Simulation summary

orthorhombic Ti₃B₃N (Cmcm, No. 63); DFT-LDA; D(E) averaged from about 0.4 eV below to about 0.4 eV above EF: 0.325 states/eV per atom
tetragonal InRu₃Nb₂ (P4/mmm, No. 123), neutral V(In) defect, 24 atoms/cell; DFT (r2SCAN); D(E) averaged from about 0.4 eV below to about 0.4 eV above EF: 0.712 states/eV per atom
Hf2Ge (I4/mcm), Sb substituting for Hf, 1 in 16; DFT (PBEsol); D(E) averaged from about 0.4 eV below to about 0.4 eV above EF: 0.432 states/eV per atom
tetragonal Ir₆WTa (P4/mmm, No. 123), neutral V(Ir) defect (site 2 of 2), 32 atoms/cell; HISS; D(E) averaged from about 0.4 eV below to about 0.4 eV above EF: 0.260 states/eV per atom
rhombohedral BiYLaTe (R3m, No. 160), neutral Bi(Y) defect, 52 atoms/cell; DFT (PBEsol); D(E) averaged from about 0.4 eV below to about 0.4 eV above EF: 0.460 states/eV per atom
Ba2Mg4In3Ga (C222); SOGGA; D(E) averaged from about 0.4 eV below to about 0.4 eV above EF: 0.637 states/eV per atom
corundum-type V₂O₃; GAM; D(E) averaged from about 0.4 eV below to about 0.4 eV above EF: 0.716 states/eV per atom; spin polarisation of the electronic states near the Fermi level: 99.33 %; maximum local spin moment: 1.981 μB; vs measured: ordered moment 1.2 μB (for V)
orthorhombic GaTi₃C (Cmmm, No. 65); r2SCAN+D3(BJ); D(E) averaged from about 0.4 eV below to about 0.4 eV above EF: 0.621 states/eV per atom
tetragonal Pd₄SrSi₂ (P4₂/mnm, No. 136), neutral Bᵢ defect, 28 atoms/cell; r2SCAN+SOC; D(E) averaged from about 0.4 eV below to about 0.4 eV above EF: 0.424 states/eV per atom
CuMn4GaSe8 (I-4m2), Ni substituting for Mn, 1 in 8; DFT (r2SCAN); D(E) averaged from about 0.4 eV below to about 0.4 eV above EF: 0.349 states/eV per atom; spin polarisation of the electronic states near the Fermi level: 93.03 %; total magnetic moment per cell: 28.97 μB; maximum local spin moment: 4.113 μB
cubic Ni₄RhSc (F4̄3m, No. 216), neutral V(Rh) defect, 24 atoms/cell; HISS (remark: doubtful: the cells may be in different spin or electronic states, so their differences needn't come from the stated change); D(E) averaged from about 0.4 eV below to about 0.4 eV above EF: 0.380 states/eV per atom; spin polarisation of the electronic states near the Fermi level: -43.22 %; total magnetic moment per cell: 10.73 μB; maximum local spin moment: 1.026 μB
WMo3Cu2Al10 (Cmmm), neutral Cu vacancy, 32-atom cell; DFT (PBEsol); D(E) averaged from about 0.4 eV below to about 0.4 eV above EF: 0.201 states/eV per atom
tetragonal Al₄Ni₃Rh (P4/mmm, No. 123), Cu(Ni) defect (site 1 of 2), substitution level 1/12; optB88-vdW; D(E) averaged from about 0.4 eV below to about 0.4 eV above EF: 0.440 states/eV per atom
tetragonal ordered Zr₀.₅Ti₀.₅PtPd₂ (P4/mmm, No. 123); DFT (PBEsol) (remark: doubtful: the average over energy may be far from the value at the Fermi level itself, and can even change the other way); D(E) averaged from about 0.4 eV below to about 0.4 eV above EF: 0.547 states/eV per atom
hexagonal ordered Hf₀.₅Zr₀.₅N (P6̄m2, No. 187), Ta(Hf) defect, dopant: Ta, 25%; r2SCAN+SOC; D(E) averaged from about 0.4 eV below to about 0.4 eV above EF: 0.279 states/eV per atom
YNi4As2 (P42/mnm), neutral As vacancy, 28-atom cell; hybrid DFT (HSE06); D(E) averaged from about 0.4 eV below to about 0.4 eV above EF: 0.497 states/eV per atom
tetragonal Ga₄ZnAu₃La₂ (P4̄m2, No. 115), neutral La(Ga) defect (site 3 of 3), 30 atoms/cell; DFT (r2SCAN); D(E) averaged from about 0.4 eV below to about 0.4 eV above EF: 0.429 states/eV per atom
hexagonal Ga₂Rh₃La (P6/mmm, No. 191), neutral V(Ga) defect, 36 atoms/cell; DFT (PBEsol); D(E) averaged from about 0.4 eV below to about 0.4 eV above EF: 0.537 states/eV per atom
Fe2NiAs (I4/mmm), Sn substituting for As, 1 in 9; DFT (r2SCAN); D(E) averaged from about 0.4 eV below to about 0.4 eV above EF: 0.426 states/eV per atom; spin polarisation of the electronic states near the Fermi level: -18.56 %; total magnetic moment per cell: 52.88 μB; maximum local spin moment: 2.907 μB
orthorhombic PdRuCr₅Nb (Pmm2, No. 25); DFT (PBEsol); D(E) averaged from about 0.4 eV below to about 0.4 eV above EF: 1.320 states/eV per atom; E_mix (ref. Cr₆RuPd and Nb₆RuPd, both Pm3̄): 44.70 meV/atom
elpasolite VNaRb₂F₆, neutral Naᵢ defect, 30 atoms/cell; AM05; D(E) averaged from about 0.4 eV below to about 0.4 eV above EF: 0.397 states/eV per atom; spin polarisation of the electronic states near the Fermi level: 100 %; total magnetic moment per cell: 7 μB; maximum local spin moment: 2.211 μB
tetragonal PdHf₂H₂ (I4/mmm, No. 139), neutral V(Hf) defect, 25 atoms/cell; v2-sregTM; D(E) averaged from about 0.4 eV below to about 0.4 eV above EF: 0.525 states/eV per atom
cubic IrNbTaTi (F4̄3m, No. 216), neutral V(Ti) defect, 32 atoms/cell; hybrid DFT (HSE06); D(E) averaged from about 0.4 eV below to about 0.4 eV above EF: 0.637 states/eV per atom
cubic TaC; MS-PBEl; D(E) averaged from about 0.4 eV below to about 0.4 eV above EF: 0.303 states/eV per atom
L12 Ru₃Nb, Co(Ru) defect, dopant: Co, 16.7%; DFT-LDA; D(E) averaged from about 0.4 eV below to about 0.4 eV above EF: 1.075 states/eV per atom
trigonal Mo₃TiC₂N₂ (P3m1, No. 156), B(C) defect (next to 3 Mo and 3 Ti), substitution level 1/8; DFT (r2SCAN); D(E) averaged from about 0.4 eV below to about 0.4 eV above EF: 0.329 states/eV per atom; spin polarisation of the electronic states near the Fermi level: -4.39 %; total magnetic moment per cell: 3.651 μB; maximum local spin moment: 0.523 μB
Cr5B2Ge (I4/mcm), neutral B vacancy, 32-atom cell; HSEsol; D(E) averaged from about 0.4 eV below to about 0.4 eV above EF: 0.613 states/eV per atom
tetragonal ZnAuMg₂Ba (I4mm, No. 107); vdW-DF-cx; D(E) averaged from about 0.4 eV below to about 0.4 eV above EF: 0.648 states/eV per atom
Cu3SbS4 (Pmn21), Te substituting for Cu (site 1 of 2), 1 in 12; DFT (PBEsol); D(E) averaged from about 0.4 eV below to about 0.4 eV above EF: 0.423 states/eV per atom
triclinic Zr₂HfSe₂Te₄ (P1, No. 1), I(Te) defect (site 1 of 4), substitution level 1/16; DFT-LDA; D(E) averaged from about 0.4 eV below to about 0.4 eV above EF: 0.311 states/eV per atom
monoclinic Sc₃AsS₂ (C2/m, No. 12); BEEF-vdW; D(E) averaged from about 0.4 eV below to about 0.4 eV above EF: 0.489 states/eV per atom
YCoSb2 (P4/nmm); DFT (PBEsol); D(E) averaged from about 0.4 eV below to about 0.4 eV above EF: 0.593 states/eV per atom; spin polarisation of the electronic states near the Fermi level: -3.08 %; maximum local spin moment: 0.769 μB